Computed values

According to PET-OMat-S (machine-learned potential), Sn2Ni2CuAg3 (Pm) has a lowest optical-branch frequency at the BZ center (negative for an imaginary mode) of 42.29 cm⁻¹.

At the SevenNet-0 (machine-learned potential) level, GaPNSb (P3m1) (remark: doubtful: it relaxed to a cell whose proportions differ from the given one's by over 8%) shows a lowest optical-branch frequency at the BZ center (negative for an imaginary mode) of 32.67 cm⁻¹.

According to PBE+D3(BJ), α-cesium lead iodide (4 GPa) has a lowest optical-branch frequency at the BZ center (negative for an imaginary mode) of -38.14 cm⁻¹.

At the rev-vdW-DF2 level, hcp Pd (P63/mmc) shows a lowest optical-branch frequency at the BZ center (negative for an imaginary mode) of 74.49 cm⁻¹.